Simulation summary

Task: estimate the r2SCAN+rVV10 result for a neutral sulfur vacancy defect in In3SbS2 (Pmn2_1, No. 31).
Answer: change in total cell magnetization due to one vacancy 0.00 μB

Q: What does r²SCAN give for a neutral nitrogen vacancy defect in ThHf2N4 (Pnma, No. 62)?
A: The change in total cell magnetization due to one vacancy is 0.00 μB.

Task: estimate the r²SCAN result for a neutral lutetium vacancy defect in vaterite LuBO3 (C2/c, No. 15).
Answer: change in total cell magnetization due to one vacancy 1 μB

Q: What does r²SCAN give for a neutral manganese vacancy defect in MnNiAl2 (R-3m, No. 166)?
A: The change in total cell magnetization due to one vacancy is 3.63 μB.

Q: What does r2SCAN+rVV10 give for a neutral Se vacancy in Sr3Sn2Se5 (P-1)?
A: The change in total cell magnetization due to one vacancy is 0.00 μB.

Task: estimate the r2SCAN+rVV10 result for a neutral Te vacancy in NaSr3GaSb2Te2 (P21/c).
Answer: change in total cell magnetization due to one vacancy 0.00 μB

Q: What does r2SCAN+rVV10 give for a neutral arsenic vacancy defect in (AsH3)(H2S)3(As4S4)4 (P1, No. 1)?
A: The change in total cell magnetization due to one vacancy is 1 μB.

Q: What does r2SCAN+rVV10 give for a neutral tin vacancy defect in K8Sr8PbSn7HCl38F (P1, No. 1)?
A: The change in total cell magnetization due to one vacancy is 0.00 μB.

Q: What does r2SCAN+rVV10 give for a neutral selenium vacancy defect in LaYCdSe4 (Imma, No. 74) (remark: unsure)?
A: The change in total cell magnetization due to one vacancy is 0.00 μB.

Task: estimate the r2SCAN+U result for a neutral oxygen vacancy defect in Rb2Fe2SnSi5O16 (P1, No. 1).
Answer: change in total cell magnetization due to one vacancy 0.00 μB

Q: What does r²SCAN give for a neutral oxygen vacancy defect in ZrAs2O7 (P2_1, No. 4)?
A: The change in total cell magnetization due to one vacancy is 0.00 μB.

Task: estimate the r²SCAN result for a neutral carbon vacancy defect in Ta5Nb3C4 (Pm, No. 6).
Answer: change in total cell magnetization due to one vacancy 0.00 μB

Task: estimate the r²SCAN result for a neutral nitrogen vacancy defect in Lu3Hf2N5 (R-3m, No. 166).
Answer: change in total cell magnetization due to one vacancy 0.00 μB

Task: estimate the r2SCAN+rVV10 result for a neutral W vacancy in NaWS3 (P-1).
Answer: change in total cell magnetization due to one vacancy 0.00 μB

Task: estimate the r²SCAN result for a neutral oxygen vacancy defect in K2Os2O9 (P-1, No. 2).
Answer: change in total cell magnetization due to one vacancy 2 μB

Q: What does r²SCAN give for a neutral sulfur vacancy defect in NaSr4SiS4 (Pban, No. 50)?
A: The change in total cell magnetization due to one vacancy is 0.00 μB.

Q: What does r²SCAN give for a neutral oxygen vacancy defect in NiTaWO6 (P4_2nm, No. 102)?
A: The change in total cell magnetization due to one vacancy is 0.35 μB.

Task: estimate the r²SCAN result for a neutral oxygen vacancy defect in Ba2ScWO6 (Fm-3m, No. 225).
Answer: change in total cell magnetization due to one vacancy 0.88 μB

Task: estimate the r2SCAN+rVV10 result for a neutral titanium vacancy defect in Ti6PdZn (Pm-3, No. 200).
Answer: change in total cell magnetization due to one vacancy 2.26 μB

Q: What does r2SCAN+U give for a neutral oxygen vacancy defect in Co2ScAl3O8 (P2_1, No. 4)?
A: The change in total cell magnetization due to one vacancy is 0.00 μB.

Q: What does B3LYP give for a neutral oxygen vacancy defect in CaMnSiO5 (C2/c, No. 15)?
A: The change in total cell magnetization due to one vacancy is 0.00 μB.

Task: estimate the r²SCAN result for a neutral sulfur vacancy defect in Y4AuS2 (Cmcm, No. 63).
Answer: change in total cell magnetization due to one vacancy 0.00 μB

Q: What does r2SCAN+rVV10 give for a neutral sulfur vacancy defect in Ca7Cd2Se3S6 (P-3m1, No. 164)?
A: The change in total cell magnetization due to one vacancy is 0.00 μB.

Q: What does r²SCAN give for a neutral oxygen vacancy defect in LaIn3(BO3)4 (R32, No. 155)?
A: The change in total cell magnetization due to one vacancy is 0.00 μB.

Task: estimate the r²SCAN result for a neutral nitrogen vacancy defect in RbHf2N3 (I4/mmm, No. 139).
Answer: change in total cell magnetization due to one vacancy 0.00 μB

Task: estimate the r²SCAN result for a neutral nitrogen vacancy defect in Zr2BN (Cmcm, No. 63).
Answer: change in total cell magnetization due to one vacancy 0.00 μB

Task: estimate the LDA result for a neutral N vacancy in CdScHf2N2 (P63/mmc).
Answer: change in total cell magnetization due to one vacancy 0.00 μB

Q: What does PBEsol give for a neutral N vacancy in TmHfN2 (R-3m) (remark: 4f moments left out)?
A: The change in total cell magnetization due to one vacancy is 0.00 μB.

Task: estimate the r2SCAN+rVV10 result for a neutral Hg vacancy in Hg9Cd9Zn2Te4S16 (P-4).
Answer: change in total cell magnetization due to one vacancy 0.00 μB

Task: estimate the r²SCAN result for a neutral tantalum vacancy defect in ScTaRu2 (Fm-3m, No. 225).
Answer: change in total cell magnetization due to one vacancy 0.00 μB

Task: estimate the r²SCAN result for a neutral Ga vacancy in Rh2ZnGa (Fm-3m).
Answer: change in total cell magnetization due to one vacancy 0.00 μB

Task: estimate the r²SCAN result for a neutral aluminum vacancy defect in InAlAs2 (P-4m2, No. 115).
Answer: change in total cell magnetization due to one vacancy 0.97 μB